DFT results

- single In atom on Se-deficient freestanding monolayer GaSe, one Se atom removed from the top surface: r2SCAN+rVV10 (remark: this method missed its lab check) adsorption energy at the most stable site, relative to the isolated atom (positive = bound) 2.05 eV, transition-state energy for penetration relative to the free atom -0.25 eV, energy change on moving one In atom from the bulk to its most stable site 0.60 eV, transition-state energy for passing through the sheet, relative to bulk In 2.40 eV, energy relative to an adatom on the pristine sheet at its deepest site -1.25 eV, energy at the top of the pass-through path measured from the adatom state on the pristine monolayer 0.55 eV
- Cu (copper) (#225), substitutional Al-Ti pair (both on Cu sites), 108-atom host supercell: PBEsol on rescaled r2SCAN geometries (remark: the same calculation in r2SCAN missed its lab check on indium's pairs in Cu and Ag) E_b of the most stable configuration found (E_b > 0 for attraction) 0.030 eV